According to PET-OMAD-S (machine-learned potential), In3AlAs2Sb2 (P3m1) (-2% uniaxial strain along [0001]) has a strain energy of 3.200 meV/atom and a stress along the uniaxial loading direction (positive for tension) of -1.690 GPa.

At the rVV10 level, monoclinic CHgN2 (P21/c, monoclinic) (+3% biaxial strain in the (010) plane, other dimensions held) shows a strain energy of 7.197 meV/atom and an average in-plane stress (σ_xx + σ_yy)/2 (tensile > 0) of 2.209 GPa.

At the DFT (r2SCAN) level, hexagonal LiO (P-6m2, hexagonal) (+4.5% shear strain between [0001] and [11-20]) shows a strain energy of 0.583 meV/atom and a shear stress component of 0.574 GPa.

At the SCAN level, chalcopyrite As2MgSi (I-42d, tetragonal) (+5.4% shear strain between [001] and [100]) shows a strain energy of 10.16 meV/atom and a shear stress component of 2.596 GPa.

At the MACE-MPA-0 (machine-learned potential) level, cubic AuNa3O (Pm-3m, cubic) (+3% biaxial strain in the (001) plane) shows a strain energy of 7.885 meV/atom and an average in-plane stress (σ_xx + σ_yy)/2 (tensile > 0) of 1.971 GPa.

According to SCAN+rVV10, rhombohedral AuO2Sc (R-3m, rhombohedral) (+3% biaxial strain in the (0001) plane) has a strain energy of 14.96 meV/atom and an average in-plane stress (σ_xx + σ_yy)/2 (tensile > 0) of 6.061 GPa.

According to PET-OMat-S (machine-learned potential), trigonal CaO3Sr2 (P-3m1, trigonal) (+0.5% biaxial strain in the (0001) plane) has a strain energy of 0.470 meV/atom and an average in-plane stress (σ_xx + σ_yy)/2 (tensile > 0) of 0.914 GPa.

At the DFT (r2SCAN) level, GaBP2 (R3m) (+2% biaxial strain in the (0001) plane) shows a strain energy of 9.612 meV/atom and an average in-plane stress (σ_xx + σ_yy)/2 (tensile > 0) of 4.747 GPa.

At the rVV10 level, Sb2Se2Te (R3m) (-1% uniaxial strain along [0001]) shows a strain energy of 0.336 meV/atom and a stress along the uniaxial loading direction (positive for tension) of -0.348 GPa.

According to SevenNet-l3i5 (machine-learned potential), rhombohedral Hg2S5Zn3 (R3m, rhombohedral) (-1% uniaxial strain along [11-20]) has a strain energy of 0.384 meV/atom and a stress along the uniaxial loading direction (positive for tension) of -0.536 GPa.

At the PBEsol+D3 level, monoclinic Ag2S3Si (Cc, monoclinic) (-3% uniaxial strain along [010]) shows a strain energy of 3.397 meV/atom and a stress along the uniaxial loading direction (positive for tension) of -1.718 GPa.

At the CHGNet 0.3.0 (machine-learned potential) level, cubic AlCo2Mn (Fm-3m, cubic) (+2.4% biaxial strain in the (111) plane, other dimensions held) shows a strain energy of 16.39 meV/atom and an average in-plane stress (σ_xx + σ_yy)/2 (tensile > 0) of 8.490 GPa.

At the DFT (r2SCAN) level, tetragonal AlAs (P42/mnm, tetragonal) (-2.4% uniaxial strain along [110]) shows a strain energy of 3.271 meV/atom and a stress along the uniaxial loading direction (positive for tension) of -1.780 GPa.

At the MACE-MPA-0 (machine-learned potential) level, trigonal AlBGaP3 (P3m1, trigonal) (-0.75% biaxial strain in the (0001) plane) shows a strain energy of 1.091 meV/atom and an average in-plane stress (σ_xx + σ_yy)/2 (tensile > 0) of -1.307 GPa.

According to SevenNet-l3i5+D3(BJ) (machine-learned potential), tetragonal Cl5Cs4Tl (I4, tetragonal) (+2.4% uniaxial strain along [100], other dimensions held) has a strain energy of 1.872 meV/atom and a stress along the uniaxial loading direction (positive for tension) of 0.598 GPa.

According to N12, tetragonal AsBi2In4P (I-4, tetragonal) (+1.5% biaxial strain in the (001) plane) has a strain energy of 2.494 meV/atom and an average in-plane stress (σ_xx + σ_yy)/2 (tensile > 0) of 0.842 GPa.

At the DFT (LDA) level, HfO2 (Pca21) (+3.6% shear strain between [100] and [010]) shows a strain energy of 6.371 meV/atom and a shear stress component of 5.247 GPa.

According to DFT (r2SCAN), cubic BeO2 (Pa-3, cubic) (-1% biaxial strain in the (001) plane) has a strain energy of 1.577 meV/atom and an average in-plane stress (σ_xx + σ_yy)/2 (tensile > 0) of -3.973 GPa.

According to DFT (r2SCAN), tetragonal BaFScSi (P4/nmm, tetragonal) (+0.75% biaxial strain in the (100) plane) has a strain energy of 0.771 meV/atom and an average in-plane stress (σ_xx + σ_yy)/2 (tensile > 0) of 0.646 GPa.

At the SevenNet-0 (machine-learned potential) level, CsLi2BiBr6 (R-3) (-1% biaxial strain in the (10-10) plane) shows a strain energy of 0.419 meV/atom and an average in-plane stress (σ_xx + σ_yy)/2 (tensile > 0) of -0.179 GPa.

At the PET-OMat-S+D3(BJ) (machine-learned potential) level, trigonal Br6K2Th (P-31m, trigonal) (+2% uniaxial strain along [11-20], other dimensions held) shows a strain energy of 0.905 meV/atom and a stress along the uniaxial loading direction (positive for tension) of 0.365 GPa.

At the TM level, triclinic AlCdGaSSe3 (P1, triclinic) (+2% biaxial strain in the (001) plane, other dimensions held) shows a strain energy of 4.547 meV/atom and an average in-plane stress (σ_xx + σ_yy)/2 (tensile > 0) of 1.539 GPa.

According to r²SCAN+SOC, hexagonal GeNaSb (P63mc, hexagonal) (+2% biaxial strain in the (0001) plane, other dimensions held) has a strain energy of 6.259 meV/atom and an average in-plane stress (σ_xx + σ_yy)/2 (tensile > 0) of 1.691 GPa.

At the PET-MAD-S 1.6 (machine-learned potential) level, tetragonal Bi2Ca2SSr2 (I4/mmm, tetragonal) (-4.5% uniaxial strain along [001], other dimensions held) shows a strain energy of 20.69 meV/atom and a stress along the uniaxial loading direction (positive for tension) of -4.525 GPa.